Simulation summary

barium chromium molybdenum oxide (Ba2CrMoO6) (I4/mmm, #139); r2SCAN+U shifted to the HSE06 gap; refractive index perpendicular to the c axis at 589 nm: 2.54; RI at 589 nm (along c): 2.77
rubidium potassium tin fluoride (Rb2KSnF8) (P2/m, #10); r²SCAN; total spin moment (SOC included): 1.00 μB per formula unit